First-principles data

At the DFT-PBE level, AlScY2N4 (R3m) (R3m order with 30% unlike pairs) (remark: doubtful: it includes the strain energy of another functional's geometry) shows an energy relative to the R3m order with 20% unlike pairs of -3.489 meV/atom.